## monoclinic Sc<sub>2</sub>Ti<sub>3</sub>Si<sub>4</sub> [P2<sub>1</sub>/c, monoclinic], (30-2) surface
r²SCAN results
surface energy: 1.96 J/m2

## orthorhombic LiGaSe<sub>2</sub>, (120) surface
r²SCAN results
surface energy: 0.43 J/m2

## Ag3Zn2SbO6 [R-3c], (10-11) surface
r²SCAN results
remark: may be polar
surface energy: 1.13 J/m2

## YAgSb2 [P4/nmm], (001) surface
r²SCAN results
surface energy: 0.70 J/m2

## hexagonal CaIn<sub>2</sub>P<sub>2</sub> [P6<sub>3</sub>/mmc, hexagonal], (10-11) surface
r²SCAN+rVV10 results
remark: may be polar
surface energy: 0.99 J/m2

## trigonal Fe<sub>3</sub>Co<sub>4</sub>Ge<sub>2</sub> [P-3m1, trigonal], (11-20) surface
r²SCAN results
surface energy: 1.98 J/m2

## rhombohedral La<sub>3</sub>TbO<sub>6</sub> [R-3, rhombohedral], (0001) surface
r²SCAN results
surface energy: 1.02 J/m2

## Zn4InGaO7 [P63/mmc], (11-20) surface
r²SCAN results
surface energy: 1.18 J/m2

## tetragonal AgInGeSe<sub>4</sub> [I-4, tetragonal], (101) surface
r²SCAN+rVV10 results
surface energy: 0.54 J/m2

## monoclinic SrPt<sub>2</sub>As<sub>2</sub> [P2<sub>1</sub>/c, monoclinic], (101) surface
r²SCAN+rVV10 results
surface energy: 0.93 J/m2

## monoclinic As<sub>2</sub>S<sub>5</sub> [P2<sub>1</sub>/c, monoclinic], (11-4) surface
r²SCAN+rVV10 results
surface energy: 0.17 J/m2

## tetragonal Ba<sub>2</sub>AgGa<sub>7</sub> [P-4m2, tetragonal], (100) surface
r²SCAN results
surface energy: 0.78 J/m2